Calculated properties

Formula  Space group  Theory  Remark  Result
Au3Pd4Nb  I4/mmm  r²SCAN  -  energy of formation -0.25 eV/atom
Rh2Ni5V2  P-1  r²SCAN  -  electrons per atom (filled shells, V 3d) 3.9; band centre from the Fermi level (filled shells, V 3d) -2.43 eV; electrons per atom (filled shells, Ni 3d) 8.8; band centre from the Fermi level (filled shells, Ni 3d) -2.03 eV; electrons per atom (filled shells, Rh 4d) 8.3; band centre from the Fermi level (filled shells, Rh 4d) -3.42 eV
Hf7Sb2As2  Imm2  r²SCAN  -  electrons per atom (filled shells, As 4s) 1.4; band centre from the Fermi level (filled shells, As 4s) -12.23 eV; electrons per atom (filled shells, As 4p) 3.6; band centre from the Fermi level (filled shells, As 4p) -4.37 eV
Au3CuBa2  Fmmm  r²SCAN  -  bulk modulus 50 GPa
CaRhIr2Al4  R-3m  r²SCAN  -  reflectance (450 nm) 46 %; reflectance (550 nm) 57 %; reflectance (633 nm) 54 %; reflectance (650 nm) 55 %
NpCsI6  R-3m  r²SCAN+U  -  field gradient Vzz (Cs) 1.71 ×10²¹ V/m²; field gradient's asymmetry (Cs) 0.37; quadrupole coupling size (Cs) 0.141 MHz; highest NQR line (Cs) 0.030 MHz; field gradient Vzz (I) -20.1 ×10²¹ V/m²; field gradient's asymmetry (I) 0.53
GaInZnTe3S  P1  r²SCAN+rVV10  -  band centre from the valence band top (filled shells, Ga 4s) -7.07 eV; electrons per atom (filled shells, Ga 4p) 1.9; electrons per atom (filled shells, Te 5s) 1.7; band centre from the valence band top (filled shells, Te 5s) -10.73 eV; electrons per atom (filled shells, Te 5p) 4.5; band centre from the valence band top (filled shells, Te 5p) -2.16 eV
ZnPd6Cr  P4/mmm  r²SCAN  -  energy of formation -0.25 eV/atom
PtSeBr2  P-1  r²SCAN+rVV10  -  electrons per atom (filled shells, Pt 5d) 8.7; band centre from the valence band top (filled shells, Pt 5d) -2.35 eV; electrons per atom (filled shells, Se 4p) 3.9; band centre from the valence band top (filled shells, Se 4p) -3.94 eV; electrons per atom (filled shells, Br 4p) 5.2; band centre from the valence band top (filled shells, Br 4p) -2.42 eV
C9H7BrCuN3O2  P-1  r²SCAN+rVV10  -  electron density of states mass 3.7 m_e; effective density of conduction states at 300 K 1.8e+20 per cm³; distance to the next conduction band 0.10 eV; hole mass 4.9 m_e; hole density of states mass 5.9 m_e; effective density of valence states at 300 K 3.6e+20 per cm³
Cs2BeGeSe4  Fddd  r²SCAN+rVV10  -  volume 31.9 Å³/atom
GaPd2CaGe  P4/nmm  r²SCAN  -  mean Bader basin volume (Ca) 13.9 Å³; mean Bader basin volume (Pd) 22.0 Å³; mean Bader basin volume (Ga) 16.9 Å³; mean Bader basin volume (Ge) 18.7 Å³
TiRb3OF5  I4mm  r²SCAN  -  calculated least direct gap 4.71 eV
Ce3AmZr4O14  R-3m  r²SCAN+U  -  nearest neighbours (Zr–O) 2.10 Å; nearest neighbours (Am–O) 2.31 Å; nearest neighbours (Ce–O) 2.33 Å
C9H10BF4NO2  P-1  HSE06  -  calculated least direct gap 3.73 eV; calculated band gap with spin-orbit coupling 3.65 eV
CsK3Bi2O5  Cm  r²SCAN  -  distance to the next valence band 0.22 eV
InMn2AgS4  I-42m  r²SCAN  -  electron density of states mass 0.34 m_e; effective density of conduction states at 300 K 5e+18 per cm³; distance to the next conduction band of its spin 0.86 eV; hole mass 3.6 m_e; hole density of states mass 6.8 m_e; effective density of valence states at 300 K 4.5e+20 per cm³
Au6Ag2Pd  C2/m  r²SCAN  -  interband ε2 (0.5 eV) 68; interband ε2 (0.75 eV) 31; interband ε2 (1 eV) 15; interband ε2 (1.25 eV) 11; interband ε2 (1.5 eV) 10; interband ε2 (2 eV) 11
Al2Au4MgSc  R-3m  r²SCAN  -  nearest neighbours (Mg–Au) 2.73 Å; nearest neighbours (Au–Al) 2.75 Å; nearest neighbours (Sc–Au) 2.84 Å
ZnNi3Sr2Ge4  P-4m2  r²SCAN  -  mean Bader basin volume (Sr) 17.3 Å³; mean Bader basin volume (Ni) 15.8 Å³; mean Bader basin volume (Zn) 15.3 Å³; mean Bader basin volume (Ge) 20.1 Å³
Hf2IrB2  P4/mbm  r²SCAN  metallic, and in good metals electrons carry most of the heat  bulk over shear modulus 1.39; longitudinal sound speed 5.71 km/s; transverse sound speed 3.46 km/s; mean sound speed 3.82 km/s; Debye temperature 486 K; minimum lattice thermal conductivity 1.3 W/(m K)
CrCmS3  Pnma  r²SCAN  -  electron density of states mass 0.56 m_e; effective density of conduction states at 300 K 1e+19 per cm³; distance to the next conduction band of its spin 0.32 eV; hole mass 0.56 m_e; hole density of states mass 0.70 m_e; effective density of valence states at 300 K 1.5e+19 per cm³
SrCoRuSi2  I-4m2  r²SCAN  -  permittivity at 633 nm (ε1) 3.8; permittivity at 633 nm (ε2) 13
Sn2Au4Y  R-3m  r²SCAN  -  states at the Fermi level 0.43 per eV per atom
RuNbTa3  C2/m  r²SCAN  -  volume 17.0 Å³/atom
TiAl2BaO6  C2/c  r²SCAN  -  bulk over shear modulus 4.72; longitudinal sound speed 6.16 km/s; transverse sound speed 2.50 km/s; mean sound speed 2.84 km/s; Debye temperature 350 K; minimum lattice thermal conductivity 1.1 W/(m K)
RhMn4S8  C2/m  r²SCAN  -  mean Bader basin volume (Mn) 9.6 Å³; mean Bader basin volume (Rh) 14.2 Å³; mean Bader basin volume (S) 22.0 Å³
C7H9NOS  P21/c  r²SCAN+rVV10  -  mean Bader basin volume (C) 10.9 Å³; mean Bader basin volume (H) 6.0 Å³; mean Bader basin volume (O) 17.2 Å³; mean Bader basin volume (N) 16.5 Å³; mean Bader basin volume (S) 14.7 Å³
AgGa2Al  P3m1  r²SCAN  -  mean Bader charge (Ag) -0.12 e; mean Bader charge (Ga) -0.18 e; mean Bader charge (Al) 0.48 e
Zn2RbCs3F9  P-3m1  HSE06  -  calculated gap of one spin 7.65 eV
AuSbO4  Cmmm  r²SCAN + SOC  -  valence spin splitting 0.00 meV; valence spin splitting coefficient α 0.00 eV Å; conduction spin splitting 0.00 meV; conduction spin splitting coefficient α 0.00 eV Å
KSr3C4O12  R32  HSE06  -  calculated gap of one spin 6.30 eV